Formula, Symmetry, System, Theory, Remark, Result
(30-32) TB in WC-type TaN, -, -, RPBE, not checked against measurements; a lower structure may exist; the cut leaves faces that lie above the crystal's plain ones, separation work 3.70 J m⁻²
HfZrO4, "Pc, monoclinic", "substitutional Pt impurity at the Hf site (Pt_Hf), total spin moment of 1 μB in the -1 charge state and 0 μB in the -2 charge state, with a metastable structure in the -2 charge state", DFT (r2SCAN), such energies were too low in their lab check, "vertical optical emission energy, conduction band to defect, charge -1 before capture 0.73 eV; vertical optical transition energy for electron ionization at q = -2 3.39 eV"
a 2-atom Co cluster on bare NiAl(110), -, "lowest form found, unreacted with the surface", r2SCAN+rVV10, this method missed its lab check, "binding energy per atom relative to isolated adatoms (positive = bound) 0.02 eV; ΔE for detaching one adatom to infinite separation on the surface 0.05 eV; cohesive energy per atom of the adsorbed cluster, including its bonding to the surface, vs. free atoms (positive = bound) 3.67 eV"
"near-interface Si dangling bond backed by three Si, Al2O3 on Si(001)", -, 0.6 Å into the silicon from its lower (001) interface with Al2O3 (interface 2), DFT (r2SCAN), one site in one model; one charge is only metastable; the same calculation in HSE06 failed its lab check, (+1/0) charge transition level above the Si VBM -0.25 eV
pristine RuAl (110) facet, -, "surface Ru atom (bonded to 6 Al and 4 Ru, and to O of the adsorbate; 0.1 Å above the adsorbate-free surface's top heavy atom; one of 4 alike) beside intact adsorbed RuO4, adsorption density 1.00 nm⁻²", PBEsol ΔSCF on r2SCAN+rVV10 geometries, "its lab check passed, but had no case like this; partly dissociated, with a bond stretched by over 18%; its calibration, in a metal, may not carry over; at best metastable, as a reacted form is lower", "Ru 3d5/2 BE (vs. EF, one-point calibration to experiment) 278.94 eV"
Si-terminated CoSi2(111) with one Si atom in the surface plane replaced by Ti, -, optimized geometry has Ti off its nominal site, rev-vdW-DF2, this method missed its lab check on pure metals; the thin clean slab is slightly more stable with its upper planes slid, substitutional energy of Ti at the Si site (μ_Ti and μ_Si from the pure solids) -0.09 eV; segregation energy E_seg with respect to the same type of site at a depth of 6.1 Å (negative if this site is favoured) 0.15 eV
"In DB (neighbors: 2 As, 1 O) near the HfO2/InAs(001) interface (In-terminated InAs)", -, "0.3 Å into the InAs from interface 1, the upper cation-terminated (001) face of InAs against HfO2, total charge +1, reaction: In-H + H in a bond of the channel → bare In + H2", hybrid DFT (HSE06), one path at one site in one model; the bonds that change differ from those named; not checked against measurements, forward activation energy 0.79 eV; reverse reaction barrier 0.91 eV; energy change of the reaction (products minus reactants) -0.11 eV
amorphous In-Ga-Zn oxide (In:Ga:Zn = 3:1:2), -, "O atom (bonded to 1 In, 1 Ga and 2 Zn; 3.04 Å from the defect) at an O vacancy (charge +2; the missing O was bonded to 2 In and 1 Ga; nearest metals In at 2.3 Å, In at 2.4 Å, Ga at 2.6 Å, Zn at 3.4 Å and Ga at 3.5 Å)", DFT (r2SCAN), such values missed their lab check; a learned potential made the glass, ¹⁷O NMR quadrupolar coupling parameter C_Q -3.16 MHz; ηQ 0.60
hydroxyl-terminated α-Al2O3(0001) (15.3 μ-OH/nm²), -, "gain peak (mostly the O-H stretch of hydrogen-bonded OH bonded to two Al and Hf) in the infrared difference spectrum (after less before, reacting groups only, field normal to the surface, 20 cm-1 line width) of the step O-H* + Hf(OMe)4 → O-Hf(OMe)3* + MeOH, simulation cell of 1.4 nm²", r2SCAN+rVV10, not checked against measurements; the product may have lower forms, "integrated absorption intensity A gained per cell, as for one IR line of equal height 1.8 km/mol"
WSi2, I4/mmm, "C11b structure, under a constant hydrostatic pressure of 8 GPa, in shear on (110) along [1-11], other stresses relaxed, stress and strain counted from the hydrostatic state", RPBE, -, true stress in shear at 21% strain 28.6 GPa; true stress in shear at 24.5% strain 29.3 GPa; true stress in shear at 28% strain 28.5 GPa
Ag self-diffusion along the Σ17 (410)[001] symmetric tilt grain boundary in fcc Ag, -, -, DFT (PBEsol), the same calculation in r2SCAN missed its lab check, Q = E_f + Em along [001] (E_f = 0 if no defect must form) 0.26 eV; Q = E_f + Em along [1-40] (E_f = 0 if no defect must form) 0.90 eV
bare tungsten(110), -, "reaction MoOCl4 → MoOCl3* + Cl* at a full inhibitor layer of 3-hexyne (bound by hexyne → C6H9* + ½ H2; 3.4 per nm²), less one molecule per cell,, 10 Pa gas pressure, 1.48 nm² cell", transition-state theory on optB88-vdW//r2SCAN+rVV10, "not checked against measurements; from a constrained structure, not a true saddle; its electronic state is in doubt; with estimated vibrations", "base-10 logarithm of the per-site net rate in s⁻¹ at 250 °C, assuming no competing reactions 4.2; base-10 logarithm of the per-site net rate in s⁻¹ at 400 °C, assuming no competing reactions 4.1; base-10 logarithm of the per-site net rate in s⁻¹ at 550 °C, assuming no competing reactions 4.1"
asymmetric 40.5° grain boundary (5 -14 3)/(-5 -13 6) (Σ23) in L12 Al3Sc, -, -, LAK + Landauer transport, the same calculation in r2SCAN missed its lab check on pure metals' clean boundaries, "areal resistance 1.73 fΩ m²; electron reflection coefficient R (mean), (5 -14 3) side incidence 49.9 %; electron reflection coefficient R (mean), (-5 -13 6) side incidence 49.5 %; Landauer conductance per unit area 0.2880 ×10¹⁵ S/m²"
the reaction 1/4 [CuCl]4(g) + 1/2 N2H4(g) → Cu(s) + 1/2 NHNH(g) + HCl(g), -, -, ωB97M-V with measured sublimation enthalpies, this method missed its lab check, enthalpy change of the reaction at 298 K 0.62 eV
low-density a-InGaZnO4 (ρ = 4.75 g/cm³), -, "Zn atom (bonded to 4 O; 3.13 Å from the defect) at an O vacancy (charge 0; the missing O was bonded to 3 In; nearest metals In at 1.7 Å, In at 1.9 Å, In at 2.0 Å, Zn at 3.1 Å and Zn at 3.4 Å)", DFT (r2SCAN), such values missed their lab check; a learned potential made the glass, C_Q(⁶⁷Zn) 28.4 MHz; ηQ 0.07
"dried a-SiO2 with strained, exposed Si atoms and 1.4 free OH groups per nm²", -, "surface O atom (bonded to O and Si; 0.7 Å below the adsorbate-free surface's top heavy atom; one of 2 alike) beside reacted F2 (split into 2 × F (on Si)), adsorption density 0.69 nm⁻²", r2SCAN+rVV10, "one small patch, and a learned potential made the glass; the surface is metastable, as it has a lower form; other products may be lower", internuclear distance of the oxygen-oxygen bond 1.48 Å; internuclear distance of the oxygen-silicon bond 1.66 Å
"Mg–Sc pair (neutral atoms, isolated)", -, "lowest-energy state found, classical scattering from the repulsive branch, as a function of c.m. collision energy", scalar-relativistic CCSD(T), "not checked against measurements; less sure, as one determinant describes the pair poorly", momentum-transfer cross section at 100 eV 3.19 Å²; momentum-transfer cross section at 300 eV 1.63 Å²; momentum-transfer cross section at 1000 eV 0.725 Å²; momentum-transfer cross section at 3000 eV 0.313 Å²
Si32C16O48H32 supercell representing OSG (SiCOH) with one CH2 bridge per three oxygen bridges, -, "reaction Si-O + HBr → Si-Br + H-O of one molecule with one Si-O bond, for one 1.64 Å Si–O bond selected for low transition-state energy, attacked Si coordinated by 3 O and 1 C, leaving O by 2 Si, Si–O–Si angle 135°", transition-state theory on r2SCAN+rVV10, "not checked against measurements; the glass is a bond-switching model; rough, as the saddle's unstable mode wasn't resolved; no tunnelling or back reaction", "log₁₀ A (pre-exponential factor A in s⁻¹, with zero-point correction, 25 °C) 10.9; log10 of the reaction rate constant k in s⁻¹ at 400 °C, starting from the molecular precursor state beside the bond 3.6; log10 of the rate in s⁻¹, normalized per bond, at the equilibrium gas loading for 1 bar and 400 °C -3.0; log₁₀ A (pre-exponential factor A in s⁻¹, with zero-point correction, 400 °C) 11.6; log10 of the reaction rate constant k in s⁻¹ at 900 °C, starting from the molecular precursor state beside the bond 7.2; log10 of the rate in s⁻¹, normalized per bond, at the equilibrium gas loading for 1 bar and 900 °C 0.6"
O(2×2)/Ru(0001) surface with hcp-site O at 1/4 ML coverage, -, "surface Ru atom (bonded to H and 9 Ru; 1.2 Å below the adsorbate-free surface's top heavy atom) beside the adsorbed product of the step H2O → OH* + H* (H2O dissociates at a bond to H), adsorption density 0.99 nm⁻²", RPBE ΔSCF on r2SCAN+rVV10 geometries, the product may have lower forms, "Ru 3d5/2 BE (vs. EF, one-point calibration to experiment) 279.55 eV; Ru 3d5/2 BE shift from the substrate signal -0.45 eV"
Au on Ir(111) in pseudomorphic registry, -, -, r2SCAN+rVV10, this method missed its lab check on wetting, "formation energy per atom of monolayer 1 relative to the unstrained bulk metal (negative = wetting) -0.27 eV; energy change per atom on transferring metal from its unstrained bulk to monolayer 2 0.02 eV; energy change per atom on transferring metal from its unstrained bulk to monolayer 3 0.10 eV; excess surface energy of the monolayer-covered substrate over the bare substrate, bulk-metal reference -0.68 J m⁻²; binding energy per atom of the first monolayer relative to free atoms (positive = bound) 4.09 eV; energy per atom to bury the first monolayer beneath the top substrate layer 1.10 eV"
B-doped wurtzite Al0.67Sc0.33N with B on 12.5% of cation sites, -, "zero external stress, random alloy modelled by one Al26Sc16B6N48 SQS", hybrid DFT (HSE06), the same calculation in r2SCAN+rVV10 missed its lab check, high-frequency dielectric constant perpendicular to the c axis 4.90; ε∞ parallel to c 5.02
"GaMe3 adsorbed on fluorinated rutile SnO2(110), with 4.7 terminal F and 4.7 bridging F per nm²", -, molecularly adsorbed at 0.78 per nm², r2SCAN+rVV10, "partly dissociated, with a bond stretched by over 18%; the gap nearly closes, so it's sensitive to the cell and method; at best metastable, as a reacted form is lower in r2SCAN+rVV10", shortest adsorbate–surface Ga–F distance 1.95 Å; maximum change in Ga–C bond length upon adsorption 0.387 Å
amorphous In-Ga oxide (In:Ga = 1:5), -, "O vacancy holding one H (charge 0; as H on metal; the missing O was bonded to 3 Ga; nearest metals Ga at 1.8 Å, Ga at 2.1 Å, Ga at 2.3 Å, Ga at 3.2 Å and Ga at 3.3 Å)", DFT (r2SCAN), not checked against measurements; a learned potential made the glass; it may ionize in a larger cell; this form is never the stable one in HSE06, "standard deviation σ of the entire In, Ga and H hyperfine pattern in ESR 295.9 mT; rms EPR linewidth ΔB_rms (whole pattern, In, Ga and H hyperfine structure, top-contributing nucleus left out) 30.5 mT; spin PR (fraction of the ~180-atom supercell) 0.041"
gas-phase reaction MoOF4 + Si(OCH3)(OSiH3)3 → MoO(CH3O)F3 + SiF(OSiH3)3, -, second reactant: a molecular model of a methoxy group; surface modeled: silica, transition-state theory with Eckart tunneling on PBE0-D3(BJ)//ωB97X-D3(BJ), "not checked against measurements; overstated, as the saddle lies below the reactants", log10 k_HPL at 100 °C (k in cm³/molecule/s) -18.8; log10 k_HPL at 200 °C (k in cm³/molecule/s) -18.4; log10 k_HPL at 300 °C (k in cm³/molecule/s) -18.1; log10 k_HPL at 400 °C (k in cm³/molecule/s) -17.9
amorphous In-Ga oxide (In:Ga = 1:2), -, "O atom (bonded to 1 In and 2 Ga; 3.19 Å from the defect) at an O vacancy (charge +2; the missing O was bonded to 1 In and 2 Ga; nearest metals Ga at 2.1 Å, In at 2.1 Å, Ga at 2.2 Å, Ga at 2.6 Å and Ga at 3.4 Å)", DFT (r2SCAN), "not checked against measurements; a learned potential made the glass; includes a lasting rearrangement of the glass; without the cell's charged background, about 0.2 eV higher per unit of positive charge; with the core hole its sign may differ", "O 1s binding energy shift without final-state effects, relative to the O average in the defect-free film 0.04 eV; defect-induced initial-state shift in the O 1s binding energy of the same atom 0.14 eV"
c-Si, -, "Ga at a substitutional site (Ga_Si), ground-state structure at each charge state q", hybrid DFT (HSE06), -, "shift of the defect formation energy on -1.5% hydrostatic volume change, q = -1, Fermi level pinned at the valence band maximum 30 meV; shift of the defect formation energy on +1.5% hydrostatic volume change, q = -1, Fermi level pinned at the valence band maximum -31 meV; ΔE_form (-2% biaxial strain, (001) plane, q = -1, EF at VBM) -49 meV; ΔE_form (+2% biaxial strain, (001) plane, q = -1, EF at VBM) -222 meV; ΔEf (q = -1, EF = E_VBM) at -1% strain under uniaxial stress along [110] -62 meV; ΔEf (q = -1, EF = E_VBM) at +1% strain under uniaxial stress along [110] -52 meV"
gaseous GaCl2(OH2), -, name: aquadichlorogallium, ωB97M-V//ωB97X-D3(BJ), not checked against measurements, "vertical IP 8.57 eV; adiabatic ionization energy (AIE) 6.98 eV; vertical electron affinity (VEA) 1.80 eV; adiabatic EA (anion relaxes to weakly associated fragments) 3.00 eV; VDE (fragmented anion, loosely held together) 4.19 eV"
gaseous AuCl3, -, name: gold trichloride, ωB97X-D3(BJ), -, harmonic normal-mode frequency no. 1 of 6 counted from the lowest 80 cm^-1; harmonic normal-mode frequency no. 2 of 6 counted from the lowest 121 cm^-1; harmonic normal-mode frequency no. 3 of 6 counted from the lowest 126 cm^-1; harmonic normal-mode frequency no. 4 of 6 counted from the lowest 386 cm^-1; harmonic normal-mode frequency no. 5 of 6 counted from the lowest 412 cm^-1; harmonic normal-mode frequency no. 6 of 6 counted from the lowest 412 cm^-1
NiSi2 (110) surface, -, "fluorite structure, unreconstructed, terrace ending in a whole Si-Ni-Si layer, vicinal to (111), second lowest-energy edge termination in PBEsol at midway chemical potentials, whose least coordinated atom is Ni with 4 neighbours, with 1 fewer Si atom per period than the crystal and its terraces would have", r2SCAN+rVV10 on rescaled PBEsol geometries, not checked against measurements, WF 4.74 eV
a-In-Ga-O (cation ratio In:Ga = 3:1), -, "In atom (neighbours O at 2.08, 2.13, 2.18, 2.28, 2.29 and 2.30 Å; nearest metal In at 3.26 Å; 4.43 Å from the defect) at an O vacancy (charge +1; the missing O was bonded to 2 In and 2 Ga; nearest metals Ga at 1.8 Å, Ga at 2.2 Å, In at 2.5 Å, In at 2.6 Å and In at 3.6 Å)", HSE06 on r2SCAN geometries, a learned potential made the glass; it may ionize in a larger cell; this form is never the stable one in HSE06, l = 0 component of the spin population in the atom's PAW augmentation sphere 0.003 electrons; α minus β p-electron population in the atom's PAW sphere 0.001 electrons; d-orbital spin population in the atom's PAW sphere 0.000 electrons
aqueous Si(CH2CH2CF3)(OH)2-OSiH3, -, before any attack on the bond shown by the dash, B3LYP-D4/C-PCM, -, interatomic distance r(Si-O) for the bond to the departing group 1.628 Å
B–O bond cleavage in BO* to form B* and O* on Ni-terminated δ-Ni2Si(100) (axis convention b < a < c), -, -, harmonic transition-state theory on optB88-vdW//rev-vdW-DF2, the same calculation in rev-vdW-DF2 missed its lab check on barriers, "log10 k_fwd (s⁻¹) at 200 °C -10.1; log10 k_fwd (s⁻¹) at 300 °C -6.2; log10 k_fwd (s⁻¹) at 400 °C -3.4; log10(k_rev/s⁻¹) at 300 °C, per site at unit coverages 6.7"